1. silanol-terminated SiO2 (α-cristobalite, (101) face) with 4.9 single ≡Si–OH sites per nm², Ru atom (in a molecule with no bond to the surface; bonded to 8 C) of intact adsorbed RuCpEt(CO)2, 0.61 nm⁻² coverage: HSE06 ΔSCF on r²SCAN+rVV10 geometries (remark: not checked against measurements; less sure for a transition metal in a compound) core-level Ru 3d5/2 binding-energy shift (relative to Ru bonded to 8 C in gaseous RuCpEt(CO)2) 0.27 eV